{"formula": "Br-terminated Si(100)-(2×1) (one Br per dimer atom)", "case": "surface Si atom (bonded to 3 Si, and to C of the adsorbate; 2.0 Å below the adsorbate-free surface's top heavy atom) beside reacted AlMe3 (split into C2H6AlBr (with Br from the slab, with no bond to the surface) and CH3 (on Si)), coverage = 0.85/nm2", "xc": "r²SCAN on r²SCAN+rVV10 geometries", "remark": "other products may be lower", "Bader charge of Si (ground state) [e]": 0.83, "Bader charge of Si (with the core hole, counting its charge) [e]": -0.64}
{"formula": "Si0.5Ge0.5(100)-(2×1), with one H on each dimer atom", "case": "surface Si atom (bonded to H, Si and Ge, and to Cl of the adsorbate; 0.1 Å below the adsorbate-free surface's top heavy atom) beside reacted InCl3 (inserted into a surface Ge-Si bond), coverage 0.82 per nm²", "xc": "r²SCAN on r²SCAN+rVV10 geometries", "remark": "one random arrangement of the alloy; other products may be lower", "Bader charge of Si (ground state) [e]": 1.21, "Bader charge of Si (with the core hole, counting its charge) [e]": 0.35}
{"formula": "α-cristobalite SiO2(101) with 4.9 F per nm²", "case": "surface Si atom (bonded to 3 O, and to C of the adsorbate; 1.4 Å below the adsorbate-free surface's top heavy atom) beside reacted CF2 (turned into CF3 (with F from the slab, on Si)), coverage 0.61 per nm²", "xc": "r²SCAN on r²SCAN+rVV10 geometries", "remark": "other products may be lower", "Bader charge of Si (ground state) [e]": 3.14, "Bader charge of Si (with the core hole, counting its charge) [e]": 3.06}
{"formula": "beta-Si3N4", "sg": "P63/m", "case": "Au on Si's site, charge -3, atom: Si with 4 N at 1.62 to 1.77 Å, 3.5 Å from the defect", "xc": "r²SCAN", "Bader charge of Si (ground state) [e]": 3.07, "change in the Bader charge of Si (from the perfect crystal) [e]": -0.01}